formula, space group, system, theory, remark, net magnetic moment μ [Bohr magnetons per atom], experimental value
WCo2Pt(100), "I-4m2, no. 119", 9.1 Å thick film, HSE, -, 0.92, -
MnTe2S6, "C2/m, no. 12", -, rVV10, -, 0.33, -
β-RbCrCl3(100), -, 12.0 Å thick film, r²SCAN, not the ground state, 0.80, -
Fe12CoNiPt2, I4/mmm, -, r²SCAN, -, 2.39, -
Co3Ag(11-20), "P-6m2, no. 187", 5.2 Å thick film, r²SCAN, -, 1.41, -
Mn2Al3Ga3, "C222, no. 21", -, optB86b-vdW, -, 0.49, -
Cr4AlTe8(001), "F-43m, no. 216", 5.5 Å thick film, HSE, -, 0.85, -
VO(001), "P4/nmm, no. 129", 13.4 Å thick film, GGA-PBEsol, -, 0.22, -
InCdTiCl6, "P312, no. 149", -, HSEsol, -, 0.11, -
UCoP2(100), "P4/nmm, no. 129", 3.6 Å thick film, r²SCAN, -, 0.64, -
L12 Fe3Ge, -, -, EV93, -, 1.62, "saturation moment per atom = 1.65 μB (cubic L1_2 (ε1), 0 K)"
NaCrF6(001), "Fm-3m, no. 225", 8.1 Å thick film, DFT-LDA, -, 0.12, -